DFT results

| Formula | Case | Theory | Remark | In 3d XPS binding energy shift vs. the mean over In atoms in the defect-free film [eV] |
|---|---|---|---|---|
| amorphous indium gallium zinc oxide with an atomic ratio of In:Ga:Zn = 1:1:4 | In atom (with a share of the trapped electrons; neighbours O at 2.08, 2.12, 2.17 and 2.17 Å; nearest metal Ga at 2.77 Å; 2.55 Å from the defect) at an O vacancy holding one H (charge -1; as H on metal; the missing O was bonded to 1 In and 2 Zn; nearest metals Zn at 1.9 Å, Zn at 1.9 Å, In at 2.5 Å, Zn at 3.0 Å and Ga at 3.1 Å) | LAK ΔSCF on r2SCAN geometries | not checked against measurements; a learned potential made the glass; metals trap two of the electrons, and in HSE06 such forms are almost never as stable as charge +1; includes a lasting rearrangement of the glass; without the cell's charged background, about 0.2 eV higher per unit of positive charge | -0.26 |